Calculated properties

BeCu(110) surface in Pm-3m, 17.0 Å slab, relaxed in the 1×1 cell, cut between atomic planes 1.89 Å apart, with Cu and Be outermost on both sides, for the Be atom 0.01 Å below the outermost atom; DFT (r2SCAN); outward displacement from the bulk site -0.05 Å; lateral displacement from the bulk site 0.00 Å; Bader charge 1.32 e; shortest Be-Cu distance 2.3 Å